DFT results

1. Ca2MgH4Bi2O10 (space group P-1): MACE-MPA-0 (machine-learned potential) Voigt–Reuss–Hill shear modulus 25.62 GPa, aggregate Young's modulus Y (VRH) 66.45 GPa, ν (Hill average) 0.297, polycrystalline longitudinal elastic wave velocity vl 4.399 km/s, polycrystalline shear wave velocity 2.365 km/s, elastic Debye temperature θD 333.5 K